ZrSc2BaO6 [Pmn21, no. 31], La_{Ba} center, substituted fraction x = 1/4 | SCAN+rVV10 (remark: doubtful: it includes the strain energy of another functional's geometry) | substitution energy 0.22 eV
AlGaPAs [P3m1, no. 156] | sX-LDA | theoretical widest gap near the Fermi level 1.665 eV | theoretical gap between filled and empty levels 1.665 eV